{"compound": "amorphous InGaZnO4", "system": "Zn atom (neighbours O at 1.85, 1.93, 2.02 and 2.07 Å; nearest metal Ga at 2.93 Å), quenched sample no. 4, free of defects", "method": "LAK ΔSCF on r2SCAN geometries", "remark": "not checked against measurements; a learned potential made the glass", "Zn 2p core-level binding energy shift relative to the Zn average in the defect-free film [eV]": -0.16}